Simulation summary

PBEsol on HSE06 geometries run on zinc-blende gallium phosphide, phosphorus–gallium divacancy, charge +1, spin 1/2, about Cs symmetry, nucleus: P with 3 Ga at 2.31 to 2.34 Å, 3.6 Å from the atom with the most spin, mean of 2 alike (remark: the isotropic part lacks core polarization; in a test radical the isotropic part was over 25% off the all-electron value) finished: ³¹P Fermi contact hyperfine constant = 115 MHz, dipolar ³¹P hyperfine coupling T (A∥ = A_iso + 2T) = 21.1 MHz
PBEsol on HSE06 geometries run on alpha-quartz silica (P3221, trigonal), defect pair of the hydrogen interstitial and a phosphorus atom occupying a silicon lattice site, charge +1, spin 1/2, about C1 symmetry, nucleus: P with 3 O at 1.51 to 1.55 Å, part of the defect and with the most spin (remark: this charge is never the stable one; the isotropic part lacks core polarization; in a test radical the isotropic part was over 25% off the all-electron value) finished: ³¹P Fermi contact hyperfine constant = 2496 MHz, dipolar ³¹P hyperfine coupling T (A∥ = A_iso + 2T) = 167 MHz